Simulation summary

With LDA, we obtain for Nb substituting for Sn (next to 6 S) in Sn3S4Se2 (P-3m1) (1 in 12) (remark: doubtful: it includes the strain energy of another functional's geometry) a ΔE_sub of -1.27 eV.
Calculations on Sb on the Se site (Sb_Se) in a sheet of GePtS2Se2 (substitution level 1/12) with GGA-PBE (remark: doubtful: it includes the strain energy of another functional's geometry) yield a ΔE_sub of 1.24 eV.